When the niobium–hydrogen complex (Nb(Hf)–H(i)) in monoclinic hafnium dioxide (P2_1/c) (charge +1, spin 1/2, about C1 symmetry, nucleus: Nb with 7 O at 2.05 to 2.20 Å and 1 H at 2.33 Å, part of the defect and with the most spin) is calculated with HSE06, the net spin on the atom (in its Voronoi cell) is 0.766 electrons, the net s spin on the atom (in its PAW sphere) is 0.005 electrons, the net p spin on the atom (in its PAW sphere) is 0.008 electrons and the net d spin on the atom (in its PAW sphere) is 0.752 electrons.
We ran HSE06 on a cadmium atom occupying a silicon lattice site in 4H-carborundum (4H polytype, charge 0, spin 1, on the hexagonal site of Si, about Cs symmetry, nucleus: Cd with 4 C at 2.11 to 2.20 Å, part of the defect, 2.18 Å from the atom with the most spin) and found that its net spin on the atom (in its Voronoi cell) is 0.154 electrons, its net s spin on the atom (in its PAW sphere) is -0.021 electrons, its net p spin on the atom (in its PAW sphere) is 0.135 electrons, its net d spin on the atom (in its PAW sphere) is 0.066 electrons and its net f spin on the atom (in its PAW sphere) is 0.006 electrons.